First-principles data

[r²SCAN] V6CoGa (Pm-3) (remark: metallic, and in good metals electrons carry most of the heat): bulk-to-shear modulus ratio = 2.12, P-wave velocity VP = 6.88 km/s, shear sound velocity = 3.70 km/s, average sound speed v_avg = 4.13 km/s, Debye temperature (ΘD) = 526 K, minimum lattice thermal conductivity = 1.5 W/mK
[r2SCAN+rVV10] ScCr2Te4 (C2/m) (remark: metallic, and in good metals electrons carry most of the heat): bulk-to-shear modulus ratio = 1.77, P-wave velocity VP = 3.94 km/s, shear sound velocity = 2.24 km/s, average sound speed v_avg = 2.49 km/s, Debye temperature (ΘD) = 249 K, minimum lattice thermal conductivity = 0.53 W/mK
[r²SCAN] MgNb3Fe8 (R3m) (remark: metallic, and in good metals electrons carry most of the heat): bulk-to-shear modulus ratio = 1.62, P-wave velocity VP = 5.94 km/s, shear sound velocity = 3.46 km/s, average sound speed v_avg = 3.84 km/s, Debye temperature (ΘD) = 479 K, minimum lattice thermal conductivity = 1.3 W/mK
[r²SCAN] NbFe4Ir (F-43m) (remark: metallic, and in good metals electrons carry most of the heat): bulk-to-shear modulus ratio = 2.16, P-wave velocity VP = 5.49 km/s, shear sound velocity = 2.94 km/s, average sound speed v_avg = 3.28 km/s, Debye temperature (ΘD) = 415 K, minimum lattice thermal conductivity = 1.1 W/mK
[r²SCAN] L21 LaAu2In (remark: metallic, and in good metals electrons carry most of the heat): bulk-to-shear modulus ratio = 7.57, P-wave velocity VP = 2.92 km/s, shear sound velocity = 0.98 km/s, average sound speed v_avg = 1.11 km/s, Debye temperature (ΘD) = 116 K, minimum lattice thermal conductivity = 0.33 W/mK
[r²SCAN] YPd6O8 (Fm-3m) (remark: metallic, and in good metals electrons carry most of the heat): bulk-to-shear modulus ratio = 4.68, P-wave velocity VP = 5.60 km/s, shear sound velocity = 2.28 km/s, average sound speed v_avg = 2.58 km/s, Debye temperature (ΘD) = 314 K, minimum lattice thermal conductivity = 0.94 W/mK
[r2SCAN+U] SrMn3O6 (Cc): bulk-to-shear modulus ratio = 2.12, P-wave velocity VP = 5.99 km/s, shear sound velocity = 3.22 km/s, average sound speed v_avg = 3.60 km/s, Debye temperature (ΘD) = 465 K, minimum lattice thermal conductivity = 1.3 W/mK
[r2SCAN+rVV10] CsRbCd2Sb2 (P-3m1): bulk-to-shear modulus ratio = 1.50, P-wave velocity VP = 3.07 km/s, shear sound velocity = 1.82 km/s, average sound speed v_avg = 2.02 km/s, Debye temperature (ΘD) = 179 K, minimum lattice thermal conductivity = 0.33 W/mK
[r²SCAN] ScPd6Al (P4/mmm) (remark: metallic, and in good metals electrons carry most of the heat): bulk-to-shear modulus ratio = 3.03, P-wave velocity VP = 5.00 km/s, shear sound velocity = 2.40 km/s, average sound speed v_avg = 2.69 km/s, Debye temperature (ΘD) = 325 K, minimum lattice thermal conductivity = 0.89 W/mK
[r²SCAN] Mg3ZnSn2 (Ibam) (remark: metallic, and in good metals electrons carry most of the heat): bulk-to-shear modulus ratio = 3.02, P-wave velocity VP = 3.89 km/s, shear sound velocity = 1.86 km/s, average sound speed v_avg = 2.10 km/s, Debye temperature (ΘD) = 220 K, minimum lattice thermal conductivity = 0.53 W/mK
[r²SCAN] MgCrRh4In2 (P4/mmm) (remark: metallic, and in good metals electrons carry most of the heat): bulk-to-shear modulus ratio = 2.18, P-wave velocity VP = 5.26 km/s, shear sound velocity = 2.81 km/s, average sound speed v_avg = 3.14 km/s, Debye temperature (ΘD) = 376 K, minimum lattice thermal conductivity = 0.98 W/mK
[r²SCAN] Pd2CuSn4 (R-3m) (remark: metallic, and in good metals electrons carry most of the heat): bulk-to-shear modulus ratio = 3.04, P-wave velocity VP = 3.94 km/s, shear sound velocity = 1.88 km/s, average sound speed v_avg = 2.12 km/s, Debye temperature (ΘD) = 230 K, minimum lattice thermal conductivity = 0.57 W/mK
[r²SCAN] Sr2Pt2Ga (Immm) (remark: metallic, and in good metals electrons carry most of the heat): bulk-to-shear modulus ratio = 2.15, P-wave velocity VP = 3.56 km/s, shear sound velocity = 1.90 km/s, average sound speed v_avg = 2.13 km/s, Debye temperature (ΘD) = 220 K, minimum lattice thermal conductivity = 0.50 W/mK
[r²SCAN] NiTi2Te4 (C2/m) (remark: metallic, and in good metals electrons carry most of the heat): bulk-to-shear modulus ratio = 1.35, P-wave velocity VP = 3.72 km/s, shear sound velocity = 2.27 km/s, average sound speed v_avg = 2.51 km/s, Debye temperature (ΘD) = 262 K, minimum lattice thermal conductivity = 0.56 W/mK
[r²SCAN] Sr2Ir2Al (Immm) (remark: metallic, and in good metals electrons carry most of the heat): bulk-to-shear modulus ratio = 2.23, P-wave velocity VP = 3.97 km/s, shear sound velocity = 2.11 km/s, average sound speed v_avg = 2.35 km/s, Debye temperature (ΘD) = 247 K, minimum lattice thermal conductivity = 0.57 W/mK
[r²SCAN] Mg3Pd2Ga4 (C2/m) (remark: metallic, and in good metals electrons carry most of the heat): bulk-to-shear modulus ratio = 2.36, P-wave velocity VP = 4.75 km/s, shear sound velocity = 2.47 km/s, average sound speed v_avg = 2.77 km/s, Debye temperature (ΘD) = 321 K, minimum lattice thermal conductivity = 0.82 W/mK